Crystal	Symmetry	System	Theory	Remark	Result
MnFe2Pd4Ni5	Pmm2	Co substituting for Ni (next to 4 Fe, 4 Ni and 4 Pd), 20% Co	rev-vdW-DF2	-	density of states N(E) averaged over approximately EF ± 0.4 eV 0.870 states/eV per atom; spin polarisation in the vicinity of the Fermi level -41.03 %; net μ_spin per cell 14.94 Bohr magnetons; largest local spin magnetic moment μ_spin 3.445 Bohr magnetons
PdNiSi2	P21/m	neutral Ni interstitial, 32-atom cell	DFT-PBEsol	-	density of states N(E) averaged over approximately EF ± 0.4 eV 0.320 states/eV per atom
Sr2ZrRuO6	I4/m	-	revPBE	-	density of states N(E) averaged over approximately EF ± 0.4 eV 0.286 states/eV per atom; spin polarisation in the vicinity of the Fermi level -73.59 %; largest local spin magnetic moment μ_spin 1.372 Bohr magnetons
Cd3SSe2	P-3m1	phosphorus-on-sulfur substitution (P_S), 1 in 4	optB88-vdW	doubtful	density of states N(E) averaged over approximately EF ± 0.4 eV 0.266 states/eV per atom
ZrTa2C3	P-3m1	neutral missing carbon atom (v_C) (site 3 of 4), 36-atom cell	DFT-r2SCAN	-	density of states N(E) averaged over approximately EF ± 0.4 eV 0.286 states/eV per atom
In3AsSb2	P-3m1	germanium-on-arsenic substitution (Ge_As), 1 in 4	revTPSS	doubtful	density of states N(E) averaged over approximately EF ± 0.4 eV 0.496 states/eV per atom
ScRuP	P-62m	-	DFT (LDA)	-	density of states N(E) averaged over approximately EF ± 0.4 eV 0.367 states/eV per atom
ZrCl3	P63/mcm	-	DFT-r2SCAN	doubtful	density of states N(E) averaged over approximately EF ± 0.4 eV 0.259 states/eV per atom